DFT results

crystal  case  theory  remark  result
wurtzite AlN with Be on 4.17% of the cation sites and Sn on 4.17% of the cation sites  stress-free, one quasi-random Al44Be2Sn2N48 cell, single domain  r2SCAN meta-GGA  the same calculation in r2SCAN+rVV10 missed its lab check  piezoelectric charge constant d33 5.0 pm/V; piezoelectric charge constant d31 -2.0 pm/V; piezoelectric charge constant d15 -2.4 pm/V; d33,f (clamped film, along c) 3.86 pm/V
AlMe2Cl adsorbed on bare monoclinic WO3(001)  coverage 0.92 per nm², intact  r2SCAN+rVV10  at best metastable, as a reacted form is lower in r2SCAN+rVV10  adsorbate charge state from Bader charge analysis (net charge, electron gain negative) 0.17 e; shift in the local vacuum level above the surface upon adsorption 0.07 eV